Simulation summary

Re_Pt point defect in suspended monolayer 1T-PtSe2
functional: r2SCAN+rVV10
charge state with the lowest formation energy at midgap E_F: 0.00 e

in-layer sulfur interstitial in freestanding single-layer 2H-WS2 biaxially stretched by 2%
functional: rev-vdW-DF2
charge state with the lowest formation energy at midgap E_F: 0.00 e

antimony adatom on free-standing single-layer 1T-HfS2
functional: rev-vdW-DF2
remark: a further charge may be stable
charge state with the lowest formation energy at midgap E_F: 1 e

a vacancy of S in free-standing monolayer MoS2 (2H) under 4% biaxial tension
functional: dielectric-dependent range-separated hybrid r2SCAN
charge state with the lowest formation energy at midgap E_F: 0.00 e
stable charge state, max.: 0.00 e
most negative stable charge state: -1 e

Bi adatom defect in free-standing monolayer InSe
functional: HSE06
charge state with the lowest formation energy at midgap E_F: 1 e
stable charge state, max.: 1 e
most negative stable charge state: 0.00 e

oxygen adatom on free-standing single-layer 1T-SnSe2
functional: HSE06
charge state with the lowest formation energy at midgap E_F: 0.00 e
stable charge state, max.: 2 e
most negative stable charge state: 0.00 e

interstitial vanadium inside the layer in free-standing monolayer 2H-MoTe2
functional: HSE06
charge state with the lowest formation energy at midgap E_F: 0.00 e
stable charge state, max.: 1 e
most negative stable charge state: -1 e

substitutional Co on the Mo site in freestanding 2H-MoSe2 monolayer
functional: rev-vdW-DF2
charge state with the lowest formation energy at midgap E_F: 0.00 e

vacancy of N in free-standing monolayer ZrNCl (β)
functional: HSE06
remark: a further charge may be stable
charge state with the lowest formation energy at midgap E_F: 1 e
stable charge state, max.: 2 e
most negative stable charge state: 0.00 e

substitutional Re on the Se site in freestanding 2H-WSe2 monolayer
functional: rev-vdW-DF2
charge state with the lowest formation energy at midgap E_F: 0.00 e

free-standing monolayer phosphorene with an K adatom
functional: rev-vdW-DF2
charge state with the lowest formation energy at midgap E_F: 1 e

Ti_S point defect in suspended monolayer 1T-SnS2
functional: dielectric-dependent range-separated hybrid r2SCAN
remark: a further charge may be stable
charge state with the lowest formation energy at midgap E_F: 1 e
stable charge state, max.: 2 e
most negative stable charge state: -1 e

O on Sb's site in free-standing monolayer antimonene (buckled honeycomb)
functional: dielectric-dependent range-separated hybrid r2SCAN
charge state with the lowest formation energy at midgap E_F: 0.00 e
stable charge state, max.: 1 e
most negative stable charge state: -1 e

vacancy on an inner site of N in free-standing monolayer MoSi2N4
functional: dielectric-dependent range-separated hybrid r2SCAN
charge state with the lowest formation energy at midgap E_F: 0.00 e
stable charge state, max.: 1 e
most negative stable charge state: -1 e

Mg_B defect in a freestanding h-BN monolayer
functional: HSE06
remark: a charge is only barely stable
charge state with the lowest formation energy at midgap E_F: -1 e
stable charge state, max.: 1 e
most negative stable charge state: -1 e

V_Ga point defect in a suspended GaS monolayer
functional: HSE06
charge state with the lowest formation energy at midgap E_F: -1 e
stable charge state, max.: 1 e
most negative stable charge state: -1 e

single-atom Cl adsorbate on free-standing penta-PdSe2 monolayer
functional: HSE06
charge state with the lowest formation energy at midgap E_F: 0.00 e
stable charge state, max.: 1 e
most negative stable charge state: -1 e

Zn on Sn's site in free-standing monolayer SnO
functional: HSE06
remark: a further charge may be stable
charge state with the lowest formation energy at midgap E_F: 0.00 e
stable charge state, max.: 0.00 e
most negative stable charge state: -1 e

Au replacing one Pd atom in isolated 1L pentagonal PdS2
functional: rev-vdW-DF2
charge state with the lowest formation energy at midgap E_F: 0.00 e

Cr_Hf point defect in suspended monolayer 1T-HfSe2
functional: r2SCAN+rVV10
charge state with the lowest formation energy at midgap E_F: -1 e

vacancy of Sn in unsupported monolayer SnSe in the puckered phase
functional: dielectric-dependent range-separated hybrid r2SCAN
remark: a charge is only barely stable
charge state with the lowest formation energy at midgap E_F: -2 e
stable charge state, max.: 2 e
most negative stable charge state: -2 e

C on As's site in free-standing monolayer arsenene (buckled honeycomb)
functional: HSE06
charge state with the lowest formation energy at midgap E_F: 0.00 e
stable charge state, max.: 1 e
most negative stable charge state: -1 e

substitutional Zr on the W site in freestanding 2H-WTe2 monolayer
functional: rev-vdW-DF2
charge state with the lowest formation energy at midgap E_F: -1 e

gold adatom on free-standing single-layer 1T-ZrSe2
functional: dielectric-dependent range-separated hybrid r2SCAN
charge state with the lowest formation energy at midgap E_F: 1 e
stable charge state, max.: 1 e
most negative stable charge state: -1 e

Ge-for-S substitution in suspended single-layer GeS with puckered (phosphorene-like) structure
functional: r2SCAN+rVV10
charge state with the lowest formation energy at midgap E_F: 0.00 e

Sn on Ge's site in free-standing monolayer GeSe (puckered)
functional: HSE06
charge state with the lowest formation energy at midgap E_F: 0.00 e
only thermodynamically stable charge state: 0.00 e

C_S point defect in suspended monolayer 1T-PtS2
functional: rev-vdW-DF2
charge state with the lowest formation energy at midgap E_F: 0.00 e